DFT (LDA) run on wurtzite Al0.75Sc0.25N with Si on 2.08% of the cation sites and C on 2.08% of the anion sites, σ = 0, single SQS configuration, Al35Sc12SiCN47 (remark: not checked against measurements) finished: lattice constant a = 3.203 Å, lattice constant c = 4.938 Å
DFT-r2SCAN run on Ta,N-codoped polar orthorhombic HfO2 (Pca2₁) with Ta on 12.5% of cation sites and N on 6.25% of anion sites, σ = 0, single SQS configuration, Hf28Ta4O60N4 (remark: not checked against measurements) finished: lattice constant a = 5.237 Å, lattice constant b = 5.011 Å, lattice constant c = 5.053 Å